K2MoBr4Cl2 (space group No. 12) by r2SCAN+U+rVV10 → electron effective mass at 5° from the a axis 3.1 mₑ, electron m* (∥ b) 5.5 mₑ, me* (5° from c*) 8.2 mₑ